{"formula": "WTa3TiB5O20", "sg": "I4_1md", "xc": "HSE06", "theoretical E_gap [eV]": 3.8}
{"formula": "SrAu4S3", "sg": "P21/m", "xc": "r²SCAN", "theoretical E_gap [eV]": 0.8}
{"formula": "InY3N4", "sg": "R-3m", "xc": "HSE06", "theoretical E_gap [eV]": 1.9}
{"formula": "Ni2SiO5", "sg": "C2/m", "xc": "HSE06", "theoretical E_gap [eV]": 1.1}
{"formula": "HfTi2Ge3F18", "sg": "P-1", "xc": "HSE06", "theoretical E_gap [eV]": 5.2}
{"formula": "ferrous bromide (FeBr2)", "sg": "Pnnm", "xc": "HSE06+D3", "theoretical E_gap [eV]": 3.6}
{"formula": "PdFeW2", "sg": "P-1", "xc": "r²SCAN", "theoretical E_gap [eV]": 0.0}
{"formula": "SiAs2S5", "sg": "C2", "xc": "r2SCAN+rVV10", "theoretical E_gap [eV]": 2.0}
{"formula": "sodium tin tribromide (NaSnBr3)", "sg": "R3c", "xc": "r2SCAN+rVV10", "theoretical E_gap [eV]": 2.7}
{"formula": "Mn4ZnO5", "sg": "I-4", "xc": "HSE06", "theoretical E_gap [eV]": 1.8}
{"formula": "potassium metatitanate (K2TiO3)", "sg": "Cmcm", "xc": "HSE06", "theoretical E_gap [eV]": 5.2}
{"formula": "NdCu2O4", "sg": "C2/c", "xc": "HSE06", "remark": "4f levels left out", "theoretical E_gap [eV]": 1.8}